Lu2 Os1 Sc2 (I4/mmm) by DFT (PBEsol) -> E_f -0.1 eV per atom
As1 Au1 Si1 (Cmc2_1) by r2SCAN meta-GGA -> E_f 0.0 eV per atom
AuCu3-type ThIn3 by r2SCAN meta-GGA -> E_f -0.5 eV per atom
Ca1 Pd2 Sc1 (P4/mmm) by r2SCAN meta-GGA -> E_f -0.8 eV per atom
Li4 Mg1 P2 (R-3m) by HSE06 hybrid DFT -> E_f -0.8 eV per atom
Cr1 F3 Na3 O3 (P1), without spin polarization by r²SCAN+rVV10 -> E_f -2.4 eV per atom
TaMoRe2 (Fm-3m) by r2SCAN meta-GGA -> E_f -0.2 eV per atom
TiRuRhIn (F-43m) by DFT (PBEsol) -> E_f -0.6 eV per atom
Be2 F6 K1 Na1 (P-1) by r²SCAN+rVV10 -> E_f -3.4 eV per atom
Ga1 Mg4 Pt4 (I4/mmm) by DFT (PBE) -> E_f -0.7 eV per atom
Cd2 I7 La1 (C2/m) by HSE06+D3 -> E_f -1.1 eV per atom
Li2Ti2CO2 (P-3m1) by r2SCAN meta-GGA -> E_f -1.8 eV per atom
BaIn2Te (Cmcm) by r²SCAN+rVV10 -> E_f -0.9 eV per atom
La4Ge3 (I-43d) by HSE06 hybrid DFT -> E_f -1.0 eV per atom
Br9 Na3 Sb2 (C2) by r2SCAN meta-GGA -> E_f -1.1 eV per atom
LiReGa2 (I4/mmm) by r2SCAN meta-GGA -> E_f -0.1 eV per atom
I1 P1 Zr1 (R-3m) by rev-vdW-DF2 -> E_f -0.9 eV per atom
Mo1 Sb1 Ti4 (P4/mmm) by r2SCAN meta-GGA -> E_f -0.2 eV per atom
Os1 Y2 (I4/mmm) by r2SCAN meta-GGA -> E_f -0.2 eV per atom
Ca2SBr2 (P-3m1) by r²SCAN+rVV10 -> E_f -2.4 eV per atom
Bi5 K1 Ni3 (P6mm) by r2SCAN meta-GGA -> E_f -0.1 eV per atom
Ag2 Ba1 S2 (I4_1/amd) by r2SCAN meta-GGA -> E_f -1.1 eV per atom
BiHg2BeF7 (P1) by HSE06 hybrid DFT -> E_f -2.3 eV per atom
monoclinic sodium metathioantimonite (C2/c) by HSE06 hybrid DFT -> E_f -0.7 eV per atom